Calculated properties

compound  space group  functional  result  measured
tetragonal Hf<sub>2</sub>NbRh  P4/mmm  r2SCAN  bandwidth of hyperbolic dispersion 0.00 eV; average interband ε₂ between 800 and 2500 nm 50  -
rhombohedral Hf<sub>2</sub>V<sub>3</sub>Mn  R-3m  r2SCAN  imaginary part of the interband dielectric function at 3 eV 16; imaginary part of the interband dielectric function at 5 eV 7.7  -
tetragonal MgSe  P4<sub>2</sub>/mnm  r2SCAN+rVV10  energy above the convex hull 53 meV atom⁻¹; cohesive energy 3.68 eV per atom; density 3.16 g/cm^3  MgSe (phase not stated): cohesive energy = 662 kJ/mol (heats of formation); MgSe (rock salt, Fm-3m): density = 4.21 g/cm³
monoclinic Th<sub>2</sub>TaNbN<sub>6</sub>  P2<sub>1</sub>/c  HSE06  calculated E<sub>g</sub> (direct) 1.32 eV; bandgap calculated with spin–orbit coupling (SOC) 1.25 eV; calculated direct gap E<sub>g</sub>,dir with spin-orbit coupling included 1.25 eV  -
tetragonal SrLa<sub>2</sub>Cu<sub>2</sub>O<sub>6</sub>  I4/mmm  r2SCAN shifted to the HSE06 gap  photon energy hν at the 1 per micron onset of direct absorption 3.23 eV; calculated onset energy in excess of the band gap E<sub>g</sub> 0.37 eV; photon energy hν at the 10 per micron onset of direct absorption 3.26 eV; linear absorption coefficient (direct transitions, 589 nm) 0.00 per μm; ideal solar cell efficiency for a 0.5 μm thick absorber with direct absorption only 2.3 %  -
monoclinic CaFe<sub>5</sub>As<sub>3</sub>  P2<sub>1</sub>/m  r2SCAN  (ρλ)_max (worst transport axis) 45.8 ×10⁻¹⁶ Ω m²; spin polarisation of the current 32 %  -
tetragonal Sr<sub>4</sub>GeS<sub>5</sub>  I4  r2SCAN+rVV10 shifted to the HSE06 gap  photon energy hν at the 1 per micron onset of direct absorption 3.66 eV; calculated onset energy in excess of the band gap E<sub>g</sub> 0.49 eV; photon energy hν at the 10 per micron onset of direct absorption 3.70 eV; linear absorption coefficient (direct transitions, 589 nm) 0.00 per μm; ideal solar cell efficiency for a 0.5 μm thick absorber with direct absorption only 0.7 %  -
orthorhombic TlTaSe<sub>3</sub>  Pnma  r2SCAN+rVV10  bulk/shear modulus ratio 2.08; speed of sound (longitudinal) 2.70 km s⁻¹; sound velocity v<sub>T</sub> (shear mode) 1.46 km s⁻¹; Debye velocity 1.63 km s⁻¹; Debye temp. 164 K; minimum lattice thermal conductivity 0.36 W/(m·K)  -
monoclinic K<sub>2</sub>AgAuCl<sub>6</sub>  C2/m  HSE06  calculated E<sub>g</sub> (direct) 1.12 eV; bandgap calculated with spin–orbit coupling (SOC) 1.02 eV; calculated direct gap E<sub>g</sub>,dir with spin-orbit coupling included 1.17 eV  -
monoclinic Zr<sub>18</sub>Co<sub>5</sub>Sn<sub>4</sub>  Pm  r2SCAN  minimum Zr–Co interatomic distance 2.54 Å; minimum Zr–Sn interatomic distance 2.98 Å  -
Sn3As4  C2/m  r2SCAN+rVV10  absorption cross section per unit volume of a small sphere in water from 400 to 700 nm 11 μm²/μm³; absorption cross section per unit volume of a small sphere in water from 700 to 1350 nm 4.1 μm²/μm³  -
CaPtAg  Cmcm  r2SCAN  absorption cross section per unit volume of a small sphere in water from 400 to 700 nm 24 μm²/μm³; absorption cross section per unit volume of a small sphere in water from 700 to 1350 nm 6.4 μm²/μm³  -